Calculated properties

4H-silicon carbide (P6_3mc, No. 186), starting from P63mc structure 1; DFT (LDA) (remark: doubtful: it includes the strain energy of another functional's geometry); energy relative to the P-6m2 structure -2105 meV/atom
hexagonal ordered Cd0.5Zn0.5S (P-6m2, No. 187), Amm2 starting geometry; DFT-PBEsol; energy relative to the P-6m2 structure -0.03 meV/atom
orthorhombic boron nitride (BN) (Fmm2, No. 42); rVV10; energy relative to the P-6m2 structure 1.97 meV/atom